Calculations on the (11-20) surface of Ga2AlB2P5 [R3m] (5.4 Å film) with PET-OMat-S (machine-learned potential) (remark: doubtful: the cells may differ in a second way, such as a distortion that only some of them made, so their differences needn't come from the stated change) yield an E_surf of 0.65 J/m².

Calculations on orthorhombic Li4C2P3N [#38] with DFT (PBEsol) yield an avg. NN distance (P) of 1.654 angstrom.

With DFT (PBEsol), we obtain for monoclinic ordered Cd0.75Hg0.25Te0.25S0.75 [#8] an average distance between Te and its 4 nearest neighbours of 2.751 angstrom and an average distance between S and its 4 nearest neighbours of 2.560 angstrom.

Calculations on triclinic ordered Hg0.25Mg0.25Zn0.5S0.5Se0.5 [#1] with PET-OMat-S+D3(BJ) (machine-learned potential) yield a transverse elastic wave velocity in the polycrystal of 1.996 km s⁻¹ and a Debye temperature ΘD from the average sound velocity of 233.9 K.

Calculations on a (001)-oriented surface of bcc Fe (14.2 Å thick) with DFT (LDA) yield a net spin moment of 2.41 μB per atom.

Calculations on a (001)-oriented surface of ullmannite NiSbS (5.9 Å thick) with DFT (r2SCAN) yield an E_surf of 0.54 J/m².

Calculations on trigonal ordered In0.5Ga0.5Se0.75Te0.25 [#156] with SCAN (remark: doubtful: it includes the strain energy of another functional's geometry) yield a heat of formation of -0.50 eV/atom.

Calculations on rhombohedral PdPt3As8 [#148] with DFT (PBEsol) yield an atomic volume of 17.9 Å3/atom.

With vdW-DF-cx, we obtain for the point defect Hf_Nb (site 1 of 2) in orthorhombic TiNb2N3 [#63] (25% Hf doping) a mean density of states in a window of roughly ±0.4 eV centred on EF of 0.414 states/eV per atom.

Calculations on a (11-20) thin film of MoC (~7 Å thick, outermost C replaced by Si) with DFT (PBE) yield a WF of 4.95 eV.

With Stillinger-Weber (force field), we obtain for tetragonal Cd2ZnS2Se [#119] an atomic volume of 23.9 Å3/atom.

Calculations on the neutral point defect Va_Li in hexagonal LiHg3 [#194] (24-site supercell) with r2SCAN+D3(BJ) (remark: doubtful) yield a mean density of states in a window of roughly ±0.4 eV centred on EF of 0.269 states/eV per atom.